Computed values

Y in place of Hf paired with a vacancy of O at the 180° domain wall on (100) in polar orthorhombic (Pca21) HfO2 (with the tetragonal pattern reversed and the polar layers in register, charge +1, defect at (0, 0, 0) and (-0.25, -0.25, 0.25) of the non-polar parent's cell, 3-fold O site, one defect per 51 Å² of wall) was studied in HSE06 on r2SCAN+rVV10 geometries (remark: not checked against measurements; the wall slides freely from some places; the wall is held partway through a step, so it depends on the defects' spacing; uncorrected for its images' field, which can attract the wall), where its energy of attraction between the defect and the domain wall (negative if they repel) equals 1.220 eV.